Simulation summary

According to detailed balance with unit sticking on optB88-vdW//rev-vdW-DF2, W(110) with adsorbed NO (remark: the same calculation in rev-vdW-DF2 missed its lab check on binding energies; some starts fell apart, so it may be short-lived) has a base-10 logarithm of the desorption rate constant in s⁻¹ at 200 °C of -22.3, a base-10 logarithm of the desorption rate constant in s⁻¹ at 300 °C of -15.4 and a base-10 logarithm of the desorption rate constant in s⁻¹ at 400 °C of -10.7. According to HSE06 ΔSCF on r2SCAN geometries, the (Na_i + C_O) complex in alpha-quartz silicon dioxide [P3221, trigonal] (charge -1, atom: Na with 5 O at 2.14 to 2.61 Å and 1 Si at 2.74 Å, part of the defect) (remark: such values missed their lab check, which had only other elements) has a Na 1s BE shift referenced to the Na_i defect with charge +1 of -2.61 eV. According to ωB97M-V//ωB97X-D3(BJ), the gas-phase dissociative ionization e⁻ + Hdmae → (CH3)2NCH2CH2⁺ (rearranged) + OH + 2 e⁻ (parent molecule: 2-dimethylaminoethanol) has a thermochemical threshold at 0 K of 8.73 eV. At the r²SCAN level, the Cd_Sn defect in rutile stannic oxide shows a nearest-neighbour Cd–O distance, charge state 0 of 2.13 Å, a Cd displacement from the ideal lattice site, charge state 0 of 0.00 Å, a nearest-neighbour Cd–O distance, charge state -1 of 2.15 Å, a Cd displacement from the ideal lattice site, charge state -1 of 0.00 Å, a nearest-neighbour Cd–O distance, charge state -2 of 2.18 Å and a Cd displacement from the ideal lattice site, charge state -2 of 0.00 Å.